Computed values

Task: estimate the collision-limit rate theory on PW6B95-D3(BJ)//ωB97X-D3(BJ) result for the gas-phase reaction of Ni(CO)₃ with SiHCl₃ giving the oxidative-addition product NiH(SiCl₃)(CO)₃ (remark: the same calculation in ωB97M-V missed its lab check on rates; no saddle was found, and the real rate may be far lower; may be far slower at low pressure; the bond is only partly broken in the product).
Answer: upper limit to log₁₀ k at 100 °C (high-pressure limit, k in cm³ molecule⁻¹ s⁻¹) -12.4, upper limit to log₁₀ k at 200 °C (high-pressure limit, k in cm³ molecule⁻¹ s⁻¹) -12.9, upper limit to log₁₀ k at 300 °C (high-pressure limit, k in cm³ molecule⁻¹ s⁻¹) -13.1 and upper limit to log₁₀ k at 400 °C (high-pressure limit, k in cm³ molecule⁻¹ s⁻¹) -13.3